Computed values

At the an optimally tuned hybrid with spin-orbit coupling level, LiCa3Ag2P3 in Amm2 shows a calculated band gap of 1.21 eV.